Compound	Space group	Functional	Volume [Å³ per atom]
ZrNb3CN3	Amm2	PBEsol	11.0
cubic Co3Ge	Pm-3m	PBEsol	10.8
rhombohedral Ga3AlP4	R3m	PBEsol	20.2
tetragonal ZnHg4Se2Te3	I-4m2	LDA	29.2